| compound | space group | case | theory | remark | result |
|---|---|---|---|---|---|
| NiSi2 | Fm-3m | interstitial F, under 1 bar of F2, if no compound forms | r2SCAN+rVV10 on rescaled r2SCAN geometries | not checked against measurements | log10 of the fluorine solubility (atoms per host atom) at 800 °C -2.2 |
| Au | Fm-3m | F bound to a monovacancy, vacancies in equilibrium, under 1 bar each of HF and H2, if no compound forms | r²SCAN | not checked against measurements; it has a very soft mode at the vacancy, so its vibrations are rough | log10 of the fluorine solubility (atoms per host atom) at 100 °C -24.6; log10 of the fluorine solubility (atoms per host atom) at 400 °C -14.8; log10 of the fluorine solubility (atoms per host atom) at 800 °C -10.1 |
| tungsten carbide (W2C) | P-31m | F in an interstitial position, under 1 bar of F2, if no compound forms | RPBE on rescaled r2SCAN geometries | not checked against measurements | log10 of the fluorine solubility (atoms per host atom) at 100 °C -13.9; log10 of the fluorine solubility (atoms per host atom) at 400 °C -9.6; log10 of the fluorine solubility (atoms per host atom) at 800 °C -7.6 |
| titanium carbide (TiC) | Fm-3m | F in an interstitial position, F takes a site of C and pushes that atom out, under 1 bar each of HF and H2, if no compound forms | r²SCAN | not checked against measurements | log10 of the fluorine solubility (atoms per host atom) at 100 °C -29.2; log10 of the fluorine solubility (atoms per host atom) at 400 °C -17.9; log10 of the fluorine solubility (atoms per host atom) at 800 °C -12.6 |